Calculated properties

We ran DFT-r2SCAN on the (110) face of Mg2B24C (P-4n2) (terminated by B over Mg, from the bulk band edges) and found that its CBM depth below vacuum is 1.8 eV.
We ran DFT-HSE06 on the (100) face of ordered Ga0.25Al0.75P (P-43m) (terminated by Ga (out of GaAl) over 2 P, from the bulk band edges) and found that its CBM depth below vacuum is 3.4 eV.
We ran r²SCAN+rVV10 on the (103) surface of Ba3PtS2 (Immm) (ending in Ba3PtS2 over Ba3PtS2, from the bulk band edges) and found that its CBM depth below vacuum is 2.1 eV.
When the (110) face of ordered In0.75Al0.25P (P-43m) (terminated by P over 2 In, from the bulk band edges) is calculated with DFT-HSE06, the CBM depth below vacuum is 3.7 eV.